Computed values

Compound & Symmetry & System & Method & Result \\
\hline
monoclinic Mg2CdTeSe2 & No. 9 & - & DFT (r2SCAN) & highest zone-centre vibration of the computed cell 289.3 cm⁻¹; energy of mixing from Mg2CdTe3 and Mg2CdSe3 in the Cc structure 15.23 meV/atom \\
triclinic RuAs4 & No. 2 & - & hybrid DFT (HSE06) & highest zone-centre vibration of the computed cell 312.2 cm⁻¹ \\
cubic CdO2 & - & - & DFT-PBEsol & highest zone-centre vibration of the computed cell 862.1 cm⁻¹ \\
orthorhombic Sr2CaMgZn2N4 & No. 38 & - & PET-OMAD-S (machine-learned potential) & highest zone-centre vibration of the computed cell 713.6 cm⁻¹ \\
triclinic AgMnInTe3 & No. 1 & (100) biaxial strain, ε = -3% & PET-OMat-S (machine-learned potential) & highest zone-centre vibration of the computed cell 196.0 cm⁻¹; energy relative to the unstrained cell 8.081 meV/atom; mean in-plane stress, positive in tension -1.265 GPa \\
Sc2TeSe3 & P1 & - & DFT (r2SCAN) & highest zone-centre vibration of the computed cell 281.9 cm⁻¹; energy of mixing from ScSe2 and ScTe2 in the C2/m structure 16.18 meV/atom \\
orthorhombic HfZrTi2Ta4Ge4 & No. 38 & - & MACE-MPA-0 (machine-learned potential) & highest zone-centre vibration of the computed cell 243.9 cm⁻¹ \\
zincblende HgS & - & - & hybrid DFT (HSE06) & highest zone-centre vibration of the computed cell 277.8 cm⁻¹ \\
orthorhombic TeSeO4 & No. 46 & - & MACE-MPA-0 (machine-learned potential) & highest zone-centre vibration of the computed cell 767.2 cm⁻¹ \\
rhombohedral ZrF2 & No. 160 & - & rVV10 & highest zone-centre vibration of the computed cell 441.7 cm⁻¹ \\
CsKPtC2 & P3m1 & - & DFT-PBEsol & highest zone-centre vibration of the computed cell 1810 cm⁻¹ \\
tetragonal LuCu2O4 & No. 88 & - & MACE-MPA-0 (machine-learned potential) & highest zone-centre vibration of the computed cell 580.4 cm⁻¹ \\